Calculations on sperrylite (As2Pt) with PBE+D3 yield a v_L of 5.05 km s⁻¹, a transverse sound velocity of 2.91 km s⁻¹ and a characteristic Debye temperature Θ of 365 K. In experiments on As2Pt (Pa-3), the Debye temperature is 325 K (approximate).
Calculations on In (I4/mmm) with RPBE yield a v_L of 2.34 km s⁻¹, a transverse sound velocity of 0.785 km s⁻¹ and a characteristic Debye temperature Θ of 85.6 K. In the lab, it shows a longitudinal speed of sound of 2460 m/s (A6 (tetragonal)), a transverse speed of sound of 710 m/s (A6 (tetragonal)) and a Debye temperature of 109 K (tetragonal, approximate).